Computed values

ZrSrO3 (R-3, no. 148)
functional: DD-RSH-CAM
calculated bandgap energy: 7.80 eV

Mg2ScPt3 (P4/mmm)
functional: MACE-MPA-0 (machine-learned potential)
lowest optical-branch frequency at the BZ center (negative for an imaginary mode): 75.04 cm^-1

InTlFr2Cl6 (Fm-3m, no. 225)
functional: PET-MAD-S 1.6+D3(BJ) (machine-learned potential)
Hill shear modulus: 8.25 GPa
Young's modulus (Voigt–Reuss–Hill average): 22.10 GPa
stiffness matrix element C11: 51.16 GPa
stiffness matrix element C12: 8.74 GPa
stiffness matrix element C44: 3.84 GPa
VRH Poisson's ratio: 0.339

InCsBr2 (R-3m, no. 166)
functional: r²SCAN+rVV10+SOC
formation energy from the elements: -1.48 eV/atom

ordered Hf0.5Zr0.5VGe (I4mm, no. 107)
functional: r²SCAN+SOC
density of states within about 0.2 eV of the Fermi energy: 0.484 states/eV per atom

ilmenite-type TiZnO3, +1.5% uniaxial strain parallel to [0001]
functional: r2SCAN
avg. transverse strain εT: -0.320 %

monoclinic Mo2ZrO8 (C2/c, no. 15), -2% uniaxial strain parallel to [100]
functional: GW (G0W0 from r²SCAN)
calculated bandgap energy: 4.61 eV

AgNaS (F-43m, no. 216)
functional: mBEEF
electron effective mass: 0.17 m_0

CuMgNaSe2 (P2/c, no. 13)
functional: DD-r²SCANH
calculated Eg (direct): 4.022 eV

Cd4HgSe5 (R3m), at 8 GPa
functional: PBEsol0+SOC
calculated bandgap energy: 1.62 eV

ZrWSe2Te2 (P-6m2)
functional: r²SCAN+rVV10
density of states within about 0.2 eV of the Fermi energy: 0.639 states/eV per atom

ordered Mg0.25Hg0.5Zn0.25Te0.25S0.75 (Cm, no. 8)
functional: PET-OMat-S (machine-learned potential)
S-wave velocity of the polycrystalline material: 1.793 km/s
Debye temperature from elastic constants: 201.0 K